Simulation summary

When a Si atom (in H7NSi3; bonded to 2 H and N, and to N of the surface; one of 2 alike) of reacted trisilylamine (split into H7NSi3 (on N) and 2 × H (on Al)) on pristine AlN (10-10) facet (adsorbed at a surface density of 1.08 × 10¹⁴ per cm²) is calculated with r²SCAN ΔSCF on r²SCAN+rVV10 geometries (remark: not checked against measurements; other products may be lower), the Si 2p3/2 XPS chemical shift vs. the Si atom bonded to 3 H and N in the free SiH₃(NSi₂H₆) molecule is -0.58 eV, the initial-state component of the Si 2p3/2 core-level binding energy shift, referenced to Si bonded to 3 H and N in isolated gas-phase SiH₃(NSi₂H₆) is 1.02 eV and the relaxation part of the Si 2p3/2 core-level binding-energy shift relative to Si with 3 H and N neighbors in isolated gas-phase SiH₃(NSi₂H₆) is -1.60 eV.